Fe5Ni2PdPt2 in P4/mmm
functional: PBEsol
magnetization M: 1.6 μB per atom